With DFT-r2SCAN, we obtain for an In atom (neighbours O at 2.11, 2.14, 2.16, 2.20, 2.26 and 2.28 Å; nearest metal Zn at 2.90 Å; 5.02 Å from the defect) at an O vacancy (charge +1; the missing O was bonded to 1 In, 1 Ga and 1 Zn; nearest metals Zn at 1.7 Å, Ga at 1.9 Å, In at 2.7 Å, Zn at 3.3 Å and Zn at 3.3 Å) in amorphous In-Ga-Zn-O (In:Ga:Zn = 5:1:6) (remark: a learned potential made the glass; it may ionize in a larger cell; this form is never the stable one in HSE06) an atomic s spin population ρs in the PAW sphere of 0.003 electrons, a l = 1 projected spin population in the atom's PAW augmentation sphere of 0.003 electrons and a l = 2 spin population in the atom's PAW augmentation sphere of 0.002 electrons.
With HSE06 on r2SCAN geometries, we obtain for an In atom (neighbours O at 2.13, 2.13, 2.17, 2.20, 2.25 and 2.35 Å; nearest metal Zn at 3.11 Å; 5.24 Å from the defect) at an O vacancy holding one H (charge 0; as H on metal; the missing O was bonded to 3 Zn; nearest metals Zn at 1.6 Å, Zn at 1.7 Å, Zn at 2.8 Å, Zn at 3.1 Å and In at 3.2 Å) in amorphous In-Zn-O with In:Zn = 1:2 (remark: a learned potential made the glass; this form is never the stable one in HSE06) an atomic s spin population ρs in the PAW sphere of 0.001 electrons, a l = 1 projected spin population in the atom's PAW augmentation sphere of 0.000 electrons and a l = 2 spin population in the atom's PAW augmentation sphere of 0.000 electrons.
Calculations on a Ga atom (neighbours O at 1.83, 1.86 and 1.86 Å; nearest metal Zn at 2.88 Å; 1.87 Å from the defect) with the most spin in its sphere at an O vacancy (charge +1; the missing O was bonded to 1 In, 1 Ga and 2 Zn; nearest metals Ga at 1.9 Å, Zn at 2.0 Å, Zn at 2.3 Å, In at 2.5 Å and Zn at 3.0 Å) in amorphous InGaZnO4 (cooled at 3 K/ps) with DFT-r2SCAN (remark: a learned potential made the glass; this form is never the stable one in HSE06) yield an atomic s spin population ρs in the PAW sphere of 0.070 electrons, a l = 1 projected spin population in the atom's PAW augmentation sphere of 0.083 electrons and a l = 2 spin population in the atom's PAW augmentation sphere of 0.013 electrons.
With LAK on r2SCAN geometries, we obtain for an O atom (neighbours In at 2.10 Å (which has 4 O), In at 2.12 Å (4 O), In at 2.27 Å (6 O), In at 2.36 Å (6 O); 2.73 Å from the defect) at an O vacancy (charge +1; the missing O was bonded to 4 In; nearest metals In at 1.8 Å, In at 2.1 Å, In at 2.2 Å, In at 2.6 Å and In at 3.6 Å) in amorphous In-Ga-Zn-O (In:Ga:Zn = 4:1:1) (remark: a learned potential made the glass; this form is never the stable one in HSE06) an atomic s spin population ρs in the PAW sphere of 0.007 electrons and a l = 1 projected spin population in the atom's PAW augmentation sphere of 0.066 electrons.